First-principles data

1. LiLaPbP2 (No. 47), -0.75% biaxial strain in the (001) plane: DFT-PBE (remark: doubtful) energy relative to the unstrained cell 1.139 meV/atom
2. cobaltous oxide (CoO) (No. 119), +1.2% shear strain between [110] and [001]: SevenNet-0 (machine-learned potential) (remark: doubtful) energy relative to the unstrained cell 0.216 meV/atom, shear stress 0.504 GPa
3. ordered Si0.5Ge0.5 (No. 187), -1.5% biaxial strain in the (10-10) plane, other dimensions held: Tersoff (force field) energy relative to the unstrained cell 6.564 meV/atom, mean in-plane stress, positive in tension -3.403 GPa
4. CdHgSSe (No. 160), -3% biaxial strain in the (0001) plane, other dimensions held: DFT-PBEsol energy relative to the unstrained cell 21.36 meV/atom, mean in-plane stress, positive in tension -4.337 GPa
5. monoclinic disilver telluride, +1.5% shear strain between [010] and [100]: PET-OMAD-S (machine-learned potential) energy relative to the unstrained cell 0.260 meV/atom, shear stress 0.255 GPa
6. ordered PbS0.6Te0.4 (No. 166), +0.8% biaxial strain in the (0001) plane: MACE-MPA-0 (machine-learned potential) energy relative to the unstrained cell 0.709 meV/atom, mean in-plane stress, positive in tension 0.468 GPa
7. ordered InTe0.5Se0.5, freestanding sheet, +0.75% biaxial strain in its plane: DFT-r2SCAN energy relative to the unstrained cell 0.867 meV/atom, mean in-plane stress, positive in tension 0.480 N/m
8. Ti2V2Si3Ge (No. 6), -1.2% uniaxial strain along [100]: MACE-MPA-0 (machine-learned potential) energy relative to the unstrained cell 1.758 meV/atom, uniaxial stress, positive in tension -3.333 GPa